First-principles data

Within PBEsol, Ca$_{5}$Ga$_{2}$P$_{4}$ (space group Cmce) is found to have a density of states N(E) averaged over approximately E$_{F}$ ± 0.4 eV of 0.203 states/eV per atom.
Within r2SCAN, Ag$_{4}$ZnCdO$_{8}$ (space group F-43m) (remark: doubtful: the cells may be in different spin or electronic states, so their differences needn't come from the stated change) is found to have a density of states N(E) averaged over approximately E$_{F}$ ± 0.4 eV of 0.927 states/eV per atom.
In2AlN2P (space group P3m1) was studied in HSE06, where its density of states N(E) averaged over approximately E$_{F}$ ± 0.4 eV equals 0.034 states/eV per atom.
Within r2SCAN, Ti6ZnSn (space group P4/mmm) (-3% uniaxial strain along [001]) is found to have a density of states N(E) averaged over approximately E$_{F}$ ± 0.4 eV of 1.227 states/eV per atom, an energy difference ΔE with respect to the unstrained lattice of 3.701 meV atom⁻¹ and a uniaxial tensile stress (negative in compression) of -1.867 GPa.